Task: estimate the DD-PBE0 on HSE06 geometries result for the F_O-F_O associate in α-quartz SiO2 (charge +1, spin 1/2, about C1 symmetry, nucleus: F with 2 Si at 1.68 to 1.86 Å, part of the defect, 4.56 Å from the atom with the most spin) (remark: this charge is never the stable one).
Answer: isotropic ¹⁹F hyperfine coupling a 9.71 MHz, axial ¹⁹F hyperfine coupling b (A∥ = a + 2b) 2.09 MHz and net spin on the atom (in its Voronoi cell) 0.001 electrons